Calculated properties

A neutral missing ruthenium atom (v_Ru) (site 1 of 3) in Ru3CuAl4 in P4/mmm (32-atom simulation cell, with respect to the elemental phases) was studied in MACE-MPA-0 (machine-learned potential), where its defect formation energy equals 1.28 eV.
Within r2SCAN, a neutral missing hafnium atom (v_Hf) (next to 3 C and 3 N) in Hf8C5N3 in R-3m (32-atom simulation cell, with respect to the elemental phases) is found to have a defect formation energy of 5.58 eV.
Within HSE06, a neutral Sc vacancy in ScNbGe in I4/mmm (30-atom cell, from the pure elements) (remark: doubtful: it includes the strain energy of another functional's geometry) is found to have a defect formation energy of 3.55 eV.
Within HSE06, a neutral missing lutetium atom (v_Lu) in CaLu2O4 in Fd-3m (28-atom simulation cell, with respect to the elemental phases) (remark: doubtful: it includes the strain energy of another functional's geometry) is found to have a defect formation energy of 14.64 eV.